{"compound": "amorphous Si3N4 with 4.3 NH2 and 4.3 NH per nm², carrying the product of Ru(dmbd)(CO)3 → Ru(dmbd)(CO)2* + CO", "system": "H2 adsorbed, 1.16 nm² cell", "method": "optB88-vdW//r2SCAN+rVV10", "remark": "not checked against measurements; one patch of a glass that a learned potential made; the slab has a lower form", "molecular adsorption energy, E(surface + molecule) − E(surface) − E(molecule) [eV]": -0.11}
{"compound": "HMe-amd adsorbed on Si-terminated IrSi(011) (axes b < a < c)", "system": "HMe-amd: N,N'-dimethylacetamidine", "method": "rev-vdW-DF2", "remark": "this method missed its lab check on binding energies", "G_ads (harmonic), 10 Pa, 200 °C [eV]": -0.82, "G_ads (harmonic), 10 Pa, 300 °C [eV]": -0.54, "G_ads (harmonic), 10 Pa, 400 °C [eV]": -0.26}
{"compound": "a Mo vacancy near the interface of h-BN on monolayer MoS2", "system": "3.1 Å into the monolayer MoS2 from interface 2, at a site bonded to 6 S", "method": "HSE06+D3(BJ)", "remark": "one site in one model; a broken-symmetry spin state", "total spin magnetisation in charge state +2 [μ_B]": 0.00, "R_min(S-S) across the vacancy (charge +2) [angstrom]": 2.08, "largest local magnetic moment by Hirshfeld analysis, on S, charge state +2 [μ_B]": -0.32}
{"compound": "reaction TaNF* → TaN* + F* on N-terminated ε-TaN(10-11)", "method": "optB88-vdW//rev-vdW-DF2", "remark": "the same calculation in rev-vdW-DF2 missed its lab check", "transition-state energy relative to the adsorbed reactant [eV]": 0.87}
{"compound": "bare (100) face of TiN", "system": "reaction [C5H7O2]* + Mo(MeCp)(CO)2(NO) → [C5H7O2]Mo(MeCp)(CO)(NO)* + CO (Mo(MeCp)(CO)2(NO) = dicarbonyl(methylcyclopentadienyl)(nitrosyl)molybdenum) at a full inhibitor layer of acetylacetone (enol) (bound by Hacac → C5H7O2* + ½ H2; 3.4 per nm²), less one molecule per cell,, 1.78 nm² cell, gas at 10 Pa", "method": "transition-state theory on rev-vdW-DF2//r2SCAN+rVV10", "remark": "not checked against measurements; an unconfirmed saddle; other bonds change too; with estimated vibrations", "log10(net TOF / s⁻¹) at 150 °C, without competing reactions": -24.1, "log10(net TOF / s⁻¹) at 250 °C, without competing reactions": -20.1, "log10(net TOF / s⁻¹) at 350 °C, without competing reactions": -17.4}
{"compound": "HF* + O* -> OH* + F* step on the W(110) slab", "method": "optB88-vdW//rev-vdW-DF2", "remark": "the same calculation in rev-vdW-DF2 missed its lab check", "reaction barrier referenced to the separately adsorbed reactants [eV]": 0.00}
{"compound": "ScCl(SH) + Cl⁻ channel of DEA to gaseous ScCl2(SH)", "method": "ωB97M-V//ωB97X-D3(BJ)", "remark": "not checked against measurements", "reaction threshold energy from thermochemistry at 0 K [eV]": 1.53}
{"compound": "c-elemental silicon", "system": "vacancy–F complex (V_Si–F_i), charge -1, spin 1, about C3v symmetry, nucleus: Si with 4 Si at 2.36 to 2.37 Å, 3.91 Å from the atom with the most spin, mean of 6 alike", "method": "HSE06 hybrid DFT", "remark": "the isotropic part lacks core polarization", "²⁹Si isotropic hyperfine coupling constant [MHz]": -12.7, "A_dip(²⁹Si) (A∥ = A_iso + 2A_dip) [MHz]": -1.63}
{"compound": "am-In2O3", "system": "O atom (neighbours In at 2.06 Å (which has 5 O), In at 2.07 Å (6 O), In at 2.12 Å (6 O)), defect-free, quenched sample 4, 1 eV broadening, energy scale calibrated to ZnO's measured peak", "method": "r2SCAN with a full core hole", "remark": "not checked against measurements; a learned potential made the glass", "X-ray absorption cross-section σ at O K-edge peak 1 of 3 [Mb]": 0.92, "oxygen K-edge photoabsorption cross section at peak 2 of 3 [Mb]": 0.89, "σ_peak (O K-edge XAS, peak 3 of 3) [Mb]": 0.29}
{"compound": "amorphous InGaZnO_x (In/Ga/Zn molar ratio 1/1/4)", "system": "O atom (bonded to 1 Ga and 2 Zn; 2.79 Å from the defect) at an O vacancy holding one H (charge -1; as H on metal; the missing O was bonded to 2 Ga and 1 Zn; nearest metals Ga at 1.8 Å, Zn at 1.9 Å, Ga at 2.7 Å, Ga at 3.1 Å and Ga at 3.4 Å)", "method": "LAK on r2SCAN geometries", "remark": "such values missed their lab check; a learned potential made the glass; it may ionize in a larger cell; metals trap two of the electrons, and in HSE06 such forms are almost never as stable as charge +1", "¹⁷O quadrupole coupling C_Q (eQV_zz/h) [MHz]": -3.75}
{"compound": "otherwise H-covered 4H-SiC(0001) with bilayer steps", "system": "reaction GeH4(g) → GeH3* + H* (dissociative adsorption; GeH3 goes to the C atom and H to the Si atom) at an atom of a step's edge and a top atom bonded to it (bare C and bare Si), 2.62 nm² cell", "method": "ωB97M-V//r2SCAN+rVV10", "remark": "r2SCAN+rVV10 missed its lab check on barriers", "activation barrier relative to the adsorbed state [eV]": 0.31, "transition-state energy relative to the separated reactants [eV]": -0.19, "E_a,rev [eV]": 2.43}
{"compound": "GaAs (F-43m) with Zn on 6.25% of the Ga sites (1.4×10²¹ cm⁻³)", "system": "periodic array of neutral dopants, at the undoped r2SCAN lattice, no spin-orbit coupling", "method": "HSE06 on r2SCAN geometries", "remark": "not checked against measurements", "no. of itinerant holes per dopant atom": 1, "calculated bandgap of the undoped material [eV]": 1.300}
{"compound": "amorphous In-Ga-Zn oxide (In:Ga:Zn = 5:1:3)", "system": "In atom (bonded to 5 O; 3.97 Å from the defect) at an O vacancy (charge +2; the missing O was bonded to 1 Ga and 2 Zn; nearest metals Zn at 2.4 Å, Ga at 2.5 Å, Zn at 2.7 Å, Zn at 3.0 Å and Zn at 3.4 Å)", "method": "LAK on r2SCAN geometries", "remark": "such values missed their lab check, which had only other elements; a learned potential made the glass; includes a lasting rearrangement of the glass", "¹¹⁵In NMR quadrupolar coupling parameter C_Q [MHz]": 159}
{"compound": "NiSi2 (nickel disilicide)", "system": "densely packed step exposing a triangular microfacet (step B) on the (111) facet, fluorite structure, unreconstructed, terrace ending in a whole Si-Ni-Si layer, one layer high, from the vicinal (553) surface with terraces 14.3 Å wide, second lowest-energy edge termination in PBEsol at midway chemical potentials, whose least coordinated atom is Ni with 4 neighbours, with 1 fewer Si atom per period than the crystal and its terraces would have", "method": "DFT (PBEsol)", "drop in ledge energy per repeat length on geometry optimization [meV]": 342, "total coordination deficit per step period relative to the terraces (r_cut = 2.80 Å)": 3.33, "unit cell length along the step edge [angstrom]": 3.81, "step height h [angstrom]": 3.11}
{"compound": "the gas-phase dissociative ionization e⁻ + Mo(cod)(CO)2 → Mo(cod)(CO) + CO⁺ + 2 e⁻", "system": "cod: 1,5-cyclooctadiene", "method": "ωB97M-V//ωB97X-D3(BJ)", "remark": "not checked against measurements", "reaction threshold energy from thermochemistry at 0 K [eV]": 15.99}
{"compound": "low-density amorphous InGaZnO4 (5.53 g/cm³)", "system": "O atom (bonded to 1 In, 1 Ga and 1 Zn; 3.37 Å from the defect) at interstitial H (charge +1; as a hydroxyl; nearest metals Zn at 2.4 Å, Ga at 2.5 Å, Ga at 2.5 Å, In at 2.6 Å and In at 3.0 Å)", "method": "LAK on r2SCAN geometries", "remark": "such values missed their lab check; a learned potential made the glass", "¹⁷O quadrupole coupling C_Q (eQV_zz/h) [MHz]": 5.71}
{"compound": "splitting of chemisorbed CH3NH into adsorbed CH3N and a hydrogen adatom on Si-terminated Mo5Si3(110)", "method": "harmonic transition-state theory on optB88-vdW//rev-vdW-DF2", "remark": "the same calculation in rev-vdW-DF2 missed its lab check on barriers", "log10 of the forward rate constant in s⁻¹ at 200 °C": 0.7, "log10 of the forward rate constant in s⁻¹ at 300 °C": 2.9, "log10 of the forward rate constant in s⁻¹ at 400 °C": 4.4, "log10 of the backward rate constant in site⁻¹ s⁻¹ at 300 °C and unit coverages": -1.1}
{"compound": "a-SiO2 with an OH site density of 4.1 sites/nm²", "system": "reaction O-H* + MoO2Cl2 → O-MoO2Cl* + HCl at a full inhibitor layer of butanoic acid (bound by nPrCOOH + OH* → C4H7O2* + H2O; 3.4 per nm²), less one molecule per cell,, 1.45 nm² cell", "method": "optB88-vdW//r2SCAN+rVV10", "remark": "not checked against measurements; one patch of a glass that a learned potential made; the slab has a lower form", "transition-state energy relative to the separated reactants [eV]": -0.34, "activation energy from the adsorbed state [eV]": 0.50, "reaction energy from the separated reactants to the adsorbed products [eV]": -0.52, "net reaction energy with reactants and products at infinite separation [eV]": -0.25}
{"compound": "loss of one H atom from adsorbed CHCHCCH to the Ru(10-15) surface, leaving CHCHCC* and H*", "method": "optB88-vdW//rev-vdW-DF2", "remark": "not checked against measurements", "energy of reaction with all species adsorbed separately [eV]": -0.26}
{"compound": "amorphous In-Ga-Zn oxide (In:Ga:Zn = 3:1:1)", "system": "In atom (bonded to 5 O; 3.13 Å from the defect) at an O vacancy holding one H (charge -1; as H on metal; the missing O was bonded to 3 In and 1 Ga; nearest metals Ga at 1.7 Å, In at 2.4 Å, In at 2.6 Å, In at 2.9 Å and In at 3.4 Å)", "method": "LAK on r2SCAN geometries", "remark": "such values missed their lab check, which had only other elements; a learned potential made the glass; it may ionize in a larger cell; metals trap two of the electrons, and in HSE06 such forms are almost never as stable as charge +1; includes a lasting rearrangement of the glass", "¹¹⁵In NMR quadrupolar coupling parameter C_Q [MHz]": 177}
{"compound": "atomic H adsorbed on fluorinated monoclinic ZrO2(001), with 7.5 bridging F per nm²", "system": "coverage 0.93 per nm²", "method": "RPBE-D3//r2SCAN+rVV10", "remark": "not checked against measurements", "electronic adsorption energy ΔE_ads, exothermic negative [eV]": -1.07, "adsorption energy relative to ½ H2 [eV]": 1.22}
{"compound": "gas-phase encounter complex of WCl5 and Si(NH2)(OSiH3)3 leading to W(NH2)Cl4 and SiCl(OSiH3)3", "system": "doublet; second reactant: a molecular model of an amino group on oxide; surface modeled: silicon oxynitride", "method": "ωB97X-D3(BJ)", "Si–Cl distance (bond formed in the reaction) [angstrom]": 3.40, "silicon-chlorine bond order from Mayer analysis for the bond that the reaction forms": 0.05}
{"compound": "clean Cu(111)", "system": "one impact of a neutral 75 eV Ar atom, incident along the normal, aimed at a point 0.1 Å from the highest Cu atom, on a line that passes 0.10 Å from Cu at the top and 1.36 Å from Cu 2.1 Å below the top, slab at 0 K, depths below the host's highest atom, negative above it", "method": "r2SCAN molecular dynamics", "remark": "the pseudopotentials make the closest collision's repulsion too high; one trajectory, not a mean", "kinetic energy of the substrate at t = 24.4 fs [eV]": 60.25, "kinetic energy of the substrate at t = 35.3 fs [eV]": 51.64, "kinetic energy of the substrate at t = 46.5 fs [eV]": 46.27, "kinetic energy of the substrate at t = 58.3 fs [eV]": 43.89, "kinetic energy of the substrate at t = 69 fs [eV]": 39.21, "kinetic energy of the substrate at t = 80 fs [eV]": 35.90}
{"compound": "gas-phase reaction BMe2(OEt) → BHMe2 + MeCHO", "method": "PBE0-D3(BJ)", "absolute wavenumber of the transition state's imaginary normal mode [cm⁻¹]": 245, "transition-state C-H bond length (bond being broken) [angstrom]": 2.030, "transition-state B-O bond length (bond being broken) [angstrom]": 1.914, "TS B-H bond distance (bond being made) [angstrom]": 1.235}